Simulation summary

Crystal & System & Theory & Remark & Isotropic ¹³C hyperfine coupling a [MHz] & Axial ¹³C hyperfine coupling b (A∥ = a + 2b) [MHz] & Net spin on the atom (in its Voronoi cell) [electrons] \\
\hline
4H-SiC & aluminum–fluorine defect pair (Al(Si)–F(i)), 4H polytype, charge -1, spin 1/2, on the hexagonal site of Si, about C1 symmetry, nucleus: C with 3 Si at 1.83 to 1.90 Å, with the most spin & PBEsol on HSE06 geometries & this charge is never the stable one & 42.6 & 47.8 & 0.512 \\